First-principles data

When the SrMg2As2(0001)/GeSe(100) interface is calculated with r2SCAN+rVV10, the work per unit area to separate the interface into two free surfaces is 0.62 J/m2, the minimum distance across the interface d_min is 2.71 angstrom and the dipole-induced potential shift at the interface is -0.74 eV.
When P4/mmm MnGa(001) on Fm-3m HoTe(100) is calculated with r2SCAN+rVV10, the work per unit area to separate the interface into two free surfaces is 1.63 J/m2 and the minimum distance across the interface d_min is 2.65 angstrom.
We ran r2SCAN+rVV10 on Pm-3m YAg(100) on Fm-3m LaS(100) and found that its work per unit area to separate the interface into two free surfaces is 1.35 J/m2, its minimum distance across the interface d_min is 2.73 angstrom and its interfacial contact potential is 1.19 eV.
When a Ni(111)/YAlO3(100) stack is calculated with r2SCAN+rVV10 (remark: this method failed a lab check: a work of adhesion's change between two substrates), the reversible work per unit area to separate the interface into two free surfaces is 1.50 J/m2, the Wad (capped at 2γ_metal) is 1.50 J/m2 and the equilibrium contact angle is 113 deg.
When the Ta3N5(110)/WSe2(0001) interface is calculated with r2SCAN+rVV10, the work per unit area to separate the interface into two free surfaces is 0.50 J/m2, the minimum distance across the interface d_min is 2.89 angstrom and the dipole-induced potential shift at the interface is 0.59 eV.
When P63/mmc MoS2(0001) on P63/m Ca5P3O12F(0001) is calculated with r2SCAN+rVV10, the work per unit area to separate the interface into two free surfaces is 0.31 J/m2, the minimum distance across the interface d_min is 2.99 angstrom and the dipole-induced potential shift at the interface is 0.09 eV.
When the ZrB2(10-11)/Hf2Te(001) interface is calculated with r2SCAN+rVV10, the work per unit area to separate the interface into two free surfaces is 1.83 J/m2, the minimum distance across the interface d_min is 2.29 angstrom and the interfacial contact potential is 0.73 eV.
We ran r2SCAN+rVV10 on the VB(001)/ZnCN2(110) interface (remark: this method failed a lab check: work of separation) and found that its work per unit area to separate the interface into two free surfaces is 1.33 J/m2.
When the PrMg2(110)/CuAl(11-2) interface is calculated with r2SCAN+rVV10, the work per unit area to separate the interface into two free surfaces is 2.66 J/m2, the minimum distance across the interface d_min is 2.58 angstrom and the interfacial contact potential is -0.69 eV.
We ran r2SCAN+rVV10 on the ThS2(011)/Ba3W2O9(01-12) interface and found that its work per unit area to separate the interface into two free surfaces is 0.81 J/m2, its minimum distance across the interface d_min is 2.38 angstrom and its dipole-induced potential shift at the interface is 1.49 eV.
We ran r2SCAN+rVV10 on the CaMg2Sb2(0001)/SrH2(100) interface and found that its work per unit area to separate the interface into two free surfaces is 0.93 J/m2, its minimum distance across the interface d_min is 1.88 angstrom and its dipole-induced potential shift at the interface is -0.02 eV.
We ran r2SCAN+rVV10 on a Cu(111)/C54-type TiSi2(010) stack (remark: this method failed its lab check) and found that its reversible work per unit area to separate the interface into two free surfaces is 2.83 J/m2, its Wad (capped at 2γ_metal) is 2.83 J/m2 and its equilibrium contact angle is 58 deg.
We ran r2SCAN+rVV10 on the cubic ZnS(100)/Sr3As4(110) interface and found that its work per unit area to separate the interface into two free surfaces is 0.79 J/m2, its minimum distance across the interface d_min is 2.37 angstrom and its dipole-induced potential shift at the interface is 1.45 eV.
We ran r2SCAN+rVV10 on the SrBi2O4(100)/SrMg2Bi2(0001) interface and found that its work per unit area to separate the interface into two free surfaces is 0.56 J/m2, its minimum distance across the interface d_min is 2.02 angstrom and its dipole-induced potential shift at the interface is -1.18 eV.
When the TmTl(110)/WTe2(001) interface is calculated with r2SCAN+rVV10, the work per unit area to separate the interface into two free surfaces is 0.93 J/m2, the minimum distance across the interface d_min is 3.03 angstrom and the interfacial contact potential is -0.67 eV.
When the HfSi2(001)/NbRu(101) interface is calculated with r2SCAN+rVV10, the work per unit area to separate the interface into two free surfaces is 3.99 J/m2, the minimum distance across the interface d_min is 2.36 angstrom and the interfacial contact potential is 0.00 eV.
When the Cu(100)/ScN(100) interface is calculated with r2SCAN+rVV10 (remark: this method failed a lab check: work of separation), the work per unit area to separate the interface into two free surfaces is 1.57 J/m2.
We ran r2SCAN+rVV10 on the WC(10-11)/MgSiAs2(110) interface (remark: this method failed a lab check: work of separation) and found that its work per unit area to separate the interface into two free surfaces is 2.63 J/m2.
When the CoGe(001)/ZrW2(100) interface is calculated with r2SCAN+rVV10, the work per unit area to separate the interface into two free surfaces is 5.09 J/m2, the minimum distance across the interface d_min is 2.32 angstrom and the interfacial contact potential is 0.62 eV.
We ran r2SCAN+rVV10 on P63/mmc Nb2AlC(0001) on Fdd2 Sr3P4(100) (remark: this method failed a lab check: work of separation) and found that its work per unit area to separate the interface into two free surfaces is 2.69 J/m2.
We ran r2SCAN+rVV10 on the CrB(010)/TeO2(101) interface (remark: this method failed a lab check: work of separation) and found that its work per unit area to separate the interface into two free surfaces is 2.07 J/m2.
We ran r2SCAN+rVV10 on I4/mmm MoSi2(110) on Cmcm AgCuS(001) (remark: this method failed a lab check: work of separation) and found that its work per unit area to separate the interface into two free surfaces is 2.12 J/m2.
When the rhombohedral MoS2(0001)/Ca4Sb2O(001) interface is calculated with r2SCAN+rVV10, the work per unit area to separate the interface into two free surfaces is 0.48 J/m2, the minimum distance across the interface d_min is 3.03 angstrom and the dipole-induced potential shift at the interface is 0.83 eV.
We ran r2SCAN+rVV10 on the PtCoO2(11-20)/PdSb2(100) interface and found that its work per unit area to separate the interface into two free surfaces is 1.47 J/m2, its minimum distance across the interface d_min is 2.27 angstrom and its interfacial contact potential is 0.16 eV.